Computed values

We ran PBE+D3 on BaSnO3 in R32 and found that its mean electron effective mass is 0.33 electron masses. In the lab, BaSnO3 (Pm-3m) shows an electron mass of 0.35 m_e (film, 9e+19 carriers per cm³, La-doped, heteroepitaxial on SrTiO3, IR spectroscopy).